Compound, System, Method, Remark, Result
Co at the Σ3 (111)[1-10] symmetric tilt grain boundary in fcc Cu, one solute atom per 0.66 nm², RPBE, the same calculation in r2SCAN missed its lab check, segregation energy from a substitutional site in bulk Cu (negative if bound) (most stable site) 0.01 eV
Mg at the Cu(111)/TaN(0001) coincidence interface with Ta-terminated WC-type TaN, "most stable interstitial site, one solute atom per 0.66 nm², matched at 4:3 surface cells, rotated by 30°, TaN strained by -0.6% and -0.6%", r²SCAN, "not checked against measurements; an idealized interface, with no sites tried inside the TaN", segregation energy from a substitutional site in bulk Cu (negative if bound) 1.24 eV